Simulation summary

Calculations on CsCl-type SnSb (Pm-3m) with PBEsol yield a N(E) within ~0.2 eV of EF of 0.575 states/eV per atom and an avg. Fermi velocity vF of 13.16 10⁵ m/s.
With LDA, we obtain for SnMoSe4 (P-6m2) (biaxially strained by +2.25% in the (0001) plane) a N(E) within ~0.2 eV of EF of 0.302 states/eV per atom.
With PBEsol, we obtain for AgCu2In (P3m1) (remark: doubtful) a N(E) within ~0.2 eV of EF of 0.279 states/eV per atom.
With optB88-vdW, we obtain for PbSnTe2 (Pmma) (ε_biax = +1% in the (001) plane, all other strains zero) (remark: doubtful) a N(E) within ~0.2 eV of EF of 0.057 states/eV per atom.
Calculations on hcp Pt with WC+SOC yield a N(E) within ~0.2 eV of EF of 1.612 states/eV per atom and an avg. Fermi velocity vF of 3.589 10⁵ m/s.
Calculations on Hf3Ti3C4 (P3m1) (at a pressure of 4 GPa) with PBEsol yield a N(E) within ~0.2 eV of EF of 0.389 states/eV per atom.
With PBE, we obtain for TaNiAl2 (I-4m2) (under uniaxial strain of -3% in the [001] direction) a N(E) within ~0.2 eV of EF of 0.772 states/eV per atom, an avg. Fermi velocity vF of 3.149 10⁵ m/s, a strain energy of 5.816 meV atom⁻¹ and a tension-positive uniaxial stress of -3.794 GPa.
Calculations on Ta2WRu (P4/mmm) (+3% axial strain along [110] at fixed cross-section) with PBEsol yield a N(E) within ~0.2 eV of EF of 0.469 states/eV per atom, a strain energy of 17.62 meV atom⁻¹ and a tension-positive uniaxial stress of 11.40 GPa.